DFT results

Task: estimate the GGA-PBEsol result for the Sb_Ge defect (site 1 of 2) in GeSi (P63mc, #186) (1 in every 16 substituted).
Answer: theoretical highest occupied to lowest unoccupied eigenvalue gap 0.000 eV

Task: estimate the GGA-PBEsol result for P substituting for O in CdO (Fm-3m) (1 in 16) (remark: doubtful: the moment doesn't fit the electron count, so bands are partly filled on this k-mesh).
Answer: theoretical highest occupied to lowest unoccupied eigenvalue gap 0.000 eV

Task: estimate the GGA-PBEsol result for MoSi4W (P2, #3).
Answer: theoretical highest occupied to lowest unoccupied eigenvalue gap 0.000 eV

Task: estimate the PBE+D3(BJ) result for the As_S defect (site 3 of 3) in S3SeSn2 (P3m1, #156) (1 in every 12 substituted).
Answer: theoretical highest occupied to lowest unoccupied eigenvalue gap 0.000 eV and theoretical largest gap near EF 0.206 eV